When a substitutional Pt impurity at the Si site (Pt_Si) in 4H-SiC in #186 (ground-state structure at each charge state q) is calculated with r2SCAN (remark: not checked against measurements), the relaxation volume in charge state +1 with the Fermi level at the valence band maximum is 6.3 Å3, the relaxation volume at charge +1, Fermi level at the bottom of the conduction band is 6.7 Å3, the sensitivity of the defect formation energy to biaxial tensile strain in the (001) plane, charge state +1, electron chemical potential at the VBM is -132 meV/% and the first derivative of the defect formation energy with respect to tensile strain, [100] uniaxial stress, q = +1, Fermi level pinned at the top of the valence band is -53 meV/%.
We ran HSE06 on r2SCAN geometries on an O atom (bonded to 2 In and 1 Zn; 2.73 Å from the defect) at an O vacancy (charge 0; the missing O was bonded to 1 In, 2 Ga and 1 Zn; nearest metals Zn at 1.7 Å, Ga at 1.8 Å, Ga at 1.9 Å, In at 2.5 Å and Zn at 3.7 Å) in low-density a-InGaZnO₄ model with ρ = 5.24 g·cm⁻³ (remark: such values missed their lab check; a learned potential made the glass) and found that its NQCC C_Q for ¹⁷O is 4.65 MHz.
When the asymmetric 46.8° grain boundary (1 -12 8)/(14 -3 2) (Σ19) in fluorite CoSi2 is calculated with PBEsol (remark: not checked against measurements; a lower structure may exist; may depend on the cell's size), the grain boundary energy per unit area is 1.36 J/m^2.
We ran transition-state theory on HSE06-D3(BJ)//r2SCAN+rVV10 on MoOF4 adsorbed on a-TiO₂ (4.1 OH/nm²) (1.46 nm² supercell) (remark: not checked against measurements; one patch of a glass that a learned potential made) and found that its Arrhenius activation energy for molecular desorption (250 °C) is 1.26 eV, its log10 of the molecular desorption rate constant in s⁻¹ at 150 °C is 3.1, its log10 of the molecular desorption rate constant in s⁻¹ at 250 °C is 6.0, its log10 of the molecular desorption rate constant in s⁻¹ at 350 °C is 7.9 and its log10 of the molecular desorption rate constant in s⁻¹ at 450 °C is 9.3.
When the reaction N-H* + HfCp(NMe2)3 → N-Hf(C5H5)(NMe2)2* + HNMe2 (HfCp(NMe2)3 = (cyclopentadienyl)tris(dimethylamido)hafnium) at a full inhibitor layer of acetylacetone (enol) (bound by Hacac + NH2* → C5H7O2* + NH3; 3.4 per nm²), less one molecule per cell, on amorphous Si₃N₄ with 4.3 NH₂ and 4.3 NH per 100 Å² of surface (10 Pa gas pressure, 1.16 nm² cell) is calculated with transition-state theory on r2SCAN+rVV10 (remark: not checked against measurements; from a constrained structure, not a true saddle; its edge-sharing tetrahedra may be unusually reactive; one patch of a glass that a learned potential made; the slab has a lower form; with estimated vibrations), the Arrhenius activation energy referenced to the adsorbed state at 250 °C is 2.14 eV, the log10 of the frequency factor for reaction of the adsorbed molecule in s⁻¹ at 250 °C is 11.0, the log10 of the first-order rate constant for reaction of the adsorbed species, in s⁻¹, at 250 °C is -9.6 and the log10 of the reactive sticking probability at 250 °C is -21.0.
When gaseous GeCl2(OtBu) (name: (tert-butoxo)dichlorogermanium) is calculated with ωB97X-D3(BJ), the minimum Ge–Cl distance between central atom and ligand is 2.145 Å, the max. central atom-ligand distance d(Ge-Cl) is 2.169 Å, the r(Ge-O) is 1.757 Å, the angle Cl-Ge-Cl is 108 degrees, the Cl-Ge-O bond angle (min.) is 103 degrees and the maximum bond angle θ(Cl-Ge-O) is 111 degrees.
We ran RPBE//rev-vdW-DF2 on the reaction Ru(acac)2(CO)2* → Ru(CH3C(O)CHC(CH2)O)(acac)(CO)2* + H* on Ru(0001) precovered with 7.5 H per nm² (1.59 nm² cell, acac: acetylacetonate) and found that its change in transition-state energy from the clean surface, with both energies relative to the gas is 0.46 eV.
We ran ωB97M-V//ωB97X-D3(BJ) on the gas-phase dissociative electron attachment e⁻ + ZrCl3(NHMe) → ZrCl2(NHMe)⁻ + Cl (remark: not checked against measurements) and found that its reaction threshold energy from thermochemistry at 0 K is 4.11 eV.
When an m-ZrO₂ (1̄11) slab in vacuum (P21/c, 3 cation layers) (4 H₂O adsorbed on each surface per 44 Å² cell) is calculated with LDA on r2SCAN+rVV10 geometries (remark: not checked against measurements), the E_rel w.r.t. monoclinic P21/c bulk and H₂O(g) at 0 K is -368.2 meV per cation.
We ran DD-PBE0 on HSE06 geometries on a substitutional Ru impurity at the Hf site (Ru_Hf) in monoclinic HfO₂ (charge +1, spin 3/2, about C1 symmetry, nucleus: O with 1 Ru at 1.93 Å and 2 Hf at 2.11 Å, 1.93 Å from the atom with the most spin) and found that its ¹⁷O Fermi contact term is -3.49 MHz, its electron–nuclear dipolar coupling constant T for ¹⁷O (A∥ = A_iso + 2T) is -4.79 MHz, its ¹⁷O quadrupolar coupling constant CQ is -4.94 MHz and its N↑ − N↓ in the atom's Voronoi cell is 0.096 electrons.
When WCl5 adsorbed on a full inhibitor layer of acetic acid (bound by AcOH + OH* → C2H3O2* + H2O; 3.4 per nm²), less one molecule per cell, on a-SiO₂ (4.1 OH/nm²) (1.45 nm² supercell) is calculated with r2SCAN+rVV10 (remark: one patch of a glass that a learned potential made; the slab has a lower form), the minimum interatomic distance between W of the adsorbed molecule and O of the inhibitor layer is 2.12 Å, the precursor W height above the top non-hydrogen atom of the undisturbed layer is 0.5 Å and the Bader charge of the adsorbate is -0.10 e.
When the reaction Cl* + GeH4 → H* + GeH3Cl on Si(100)-(2×1), with one Cl on each dimer atom (1.18 nm² cell) is calculated with ωB97M-V//r2SCAN+rVV10 (remark: not checked against measurements), the energy of the adsorbed products relative to the separated reactants is 0.09 eV and the reaction energy including product desorption, relative to the separated reactants is 0.24 eV.
We ran HISS on an O dangling bond (backed by one Hf) near the interface of amorphous HfO2 on monolayer MoS2 (2.0 Å into the amorphous HfO2 from interface 1) (remark: one site in one model; shallow levels aren't counted) and found that its stable charge state with the Fermi level at the VBM of monolayer MoS₂ is 1 e and its stable charge state with the Fermi level at the conduction band minimum of monolayer MoS₂ is -1 e.
When aq. Br₂ oxidation of InCl₂(H₂O)-PH₂ (In-P bond, InP cluster model) (3 extra explicit H2O, [etchant] = 1 M, multistep oxidation pathway) is calculated with LC-ωPBE-D3(BJ)/SMD//B3LYP-D4 (remark: this method missed its lab check; the vibrations don't confirm a saddle; includes the metal's uptake of water; the metal may hold too few waters), the Gibbs energy of the In–P cleavage transition state (TS2) at 25 °C measured from the reactants at infinite separation is -155.2 kJ mol⁻¹.
When the net reaction Mo(PF₃)₆(gas) + 6 H₂(gas) → Mo(solid) + 4 PF₃(gas) + 2 PH₃(gas) + 6 HF(gas) is calculated with ωB97M(2) with measured sublimation enthalpies (remark: the same calculation in ωB97M-V missed its lab check), the enthalpy of reaction at 298 K is 5.83 eV.
When gas-phase ligand exchange between WOCl₄ and AlH₃ to form WH(O)Cl₃ and AlH₂Cl is calculated with CCSD(T)//ωB97X-D3(BJ) (remark: not checked against measurements), the enthalpy of reaction at 298 K is -88.6 kJ mol⁻¹.
We ran r2SCAN ΔSCF on r2SCAN+rVV10 geometries on a surface Al atom (bonded to 3 O and H; 0.4 Å above the adsorbate-free surface's top heavy atom) beside intact adsorbed SiHCl3 on bare (0001) surface of α-Al₂O₃ (θ = 0.73 nm⁻²) (remark: its lab check passed, but had no case like this; at best metastable, as a reacted form is lower; a bond of the surface opens) and found that its Al 2p3/2 binding energy shift relative to the substrate peak is 0.33 eV, its Al 2p3/2 initial-state shift vs. the substrate line is 0.13 eV and its screening component of the substrate-referenced aluminum 2p3/2 binding-energy shift is 0.20 eV.
When the gas-phase reaction AsH2(OMe) → AsH + MeOH is calculated with transition-state theory on CCSD(T)//PBE0-D3(BJ) (remark: not checked against measurements; the products need a change of spin), the log10[k∞(200 °C)/s⁻¹] is -9.8, the log10[k∞(300 °C)/s⁻¹] is -5.7 and the log10[k∞(400 °C)/s⁻¹] is -2.8.
We ran ωB97M-V//ωB97X-D3(BJ) on the reactant complex of the gas-phase oxidative addition RhCp + SiH2Cl2 → Rh(SiH2Cl)CpCl (triplet state) (remark: not checked against measurements) and found that its H_rel (298 K, separated reactants as zero) is -119.8 kJ mol⁻¹.
We ran optB88-vdW//rev-vdW-DF2 on the reaction cyclo[C(CHCH)CHCHCHCH]* → cyclo[C(CHCH)CCHCHCH]* + H* on Ir(211) (remark: not checked against measurements) and found that its surface reaction energy ΔE, each adsorbate in its own cell is -0.11 eV.
We ran RPBE ΔSCF on r2SCAN+rVV10 geometries on a C atom (bonded to O and 2 C) of intact adsorbed hexafluoroacetylacetone (enol) on bare C54-TiSi2(001) (coverage 0.64 per nm²) (remark: its lab check passed, but had no case like this; the thin slab distorts; the surface is metastable, as it has a lower form) and found that its BE(C 1s) relative to the Fermi edge with single-line experimental calibration is 286.23 eV.
We ran r2SCAN on an O atom (bonded to 1 In and 3 Ga at 1.92 to 2.52 Å) in non-crystalline In–Ga–Zn oxide with [In]:[Ga]:[Zn] = 1:4:1 (quenched structure 1, no defects) (remark: such values missed their lab check; a learned potential made the glass) and found that its NQCC C_Q for ¹⁷O is 2.24 MHz and its quadrupole asymmetry parameter η is 0.60.
We ran PBE0-D3(BJ) on the gas-phase reaction Co(mmp)2 → Co(mmp) + mmp (mmp: 1-methoxy-2-methyl-2-propoxo) (remark: not checked against measurements; a ground state's spin is unsure) and found that its bond dissociation energy at 298 K (as an enthalpy) is 433.8 kJ mol⁻¹ and its reaction entropy at 298 K and 1 bar is 211 J/(mol K).
When (Al, Cl) co-doped anatase TiO₂ (2 Al_Ti + 2 Cl_O in 8 f.u.) (energetically most favorable arrangement found, stress-free cell (P1̄), referred to ideal anatase axes with a ≤ b, mechanically clamped single-domain response at 0 K) is calculated with r2SCAN+rVV10 with PBEsol's Born charges and ε∞ (remark: this method missed its lab check), the mean static relative permittivity is 17.9, the static dielectric constant along a is 20.6, the b-axis static dielectric constant is 23.2 and the zero-frequency relative permittivity for E ∥ c is 9.80.
We ran r2SCAN+rVV10 on pseudomorphic Pt/TiN(111) with a clean, Ti-terminated substrate (remark: this method missed its lab check on wetting; the slab's magnetism may be an artefact) and found that its energy cost per film atom of growing monolayer 1 from strain-free bulk metal (negative when wetting is favoured) is -1.34 eV, its differential formation energy per atom of monolayer 2 (reference: unstrained bulk metal) is 0.52 eV, its differential formation energy per atom of monolayer 3 (reference: unstrained bulk metal) is 0.30 eV, its change in surface energy on adding the first monolayer, relative to the bulk metal is -2.77 J/m^2 and its cohesive energy per atom of the first monolayer on the substrate, including film–substrate bonding, vs. free atoms (positive = bound) is 7.45 eV.
When AlF₂I/RhAl(110) with mixed Al/Rh termination is calculated with detailed balance with unit sticking on RPBE//rev-vdW-DF2 (remark: the same calculation in rev-vdW-DF2 missed its lab check on binding energies; a pose with a barely broken bond is lower; some starts fell apart, so it may be short-lived), the log10(kd/s⁻¹) for desorption at 200 °C is 5.1, the log10(kd/s⁻¹) for desorption at 300 °C is 7.3 and the log10(kd/s⁻¹) for desorption at 400 °C is 8.8.
When wurtzite GaN co-doped with Li (12.5% of cation sites) and Hf (25% of cation sites) (fully relaxed, single Ga₃₀Hf₁₂Li₆N₄₈ SQS) is calculated with r2SCAN+rVV10, the density is 7.034 g cm⁻³, the effective polar phonon frequency for E ⊥ c is 523 cm^-1 and the effective IR-active phonon frequency for E ∥ c is 382 cm^-1.
We ran a collision-limit estimate on CCSD(T)//PBE0-D3(BJ) on the gas-phase reaction WOCl4(PH3) → WOCl4 + PH3 (remark: not checked against measurements) and found that its log10 of the upper limit to the high-pressure-limit rate constant (s⁻¹) at 200 °C is 12.8.
When O bound to the Ti vacancy in cubic TiN in #225 (O coordinated by 3 Ti and 4 N) is calculated with r2SCAN, the d_min(O-Ti) is 1.92 Å, the d_min(O-N) is 2.11 Å and the O–vacancy distance (vacancy on the nearest ideal Ti site) is 1.30 Å.
When a Ga atom (bonded to 5 O; 2.57 Å from the defect) at interstitial H (charge +1; as a hydroxyl; nearest metals Ga at 2.5 Å, Ga at 2.6 Å, Ga at 2.6 Å, In at 2.8 Å and In at 2.9 Å) in amorphous In-Ga mixed oxide with a molar In-to-Ga ratio of 2:1 is calculated with HSE06 on r2SCAN geometries (remark: such values missed their lab check; a learned potential made the glass), the nuclear quadrupole coupling constant C_Q of ⁷¹Ga is -5.2 MHz.
When the reactant complex of the gas-phase reaction Al(CH3CH(CH3)O)(CH3)2 + cyclo[NHSiH2NHSiH2] → Al(cyclo[NSiH2NHSiH2])(CH3)2 + CH3CH(CH3)OH (singlet; second reactant: a molecular model of a silazane ring of two Si; surface modeled: silicon nitride) is calculated with ωB97X-D3(BJ), the sum of Hirshfeld atomic charges Σq over the fragment from reactant 1 is -0.25 e.
When the reaction MoCl5 → MoCl4* + Cl* at a full inhibitor layer of trimethoxy(propyl)silane (bound by Si(nPr)(OMe)3 → SiC6H15O3* + ½ H2; 1.8 per nm²) on bare platinum(111) (1.67 nm² supercell) is calculated with r2SCAN+rVV10 (remark: the inhibitors move aside, over an unknown barrier), the transition-state Bader charge of the reacting Mo atom is 1.65 e and the transition-state Bader charge of the reacting Cl atom is -0.42 e.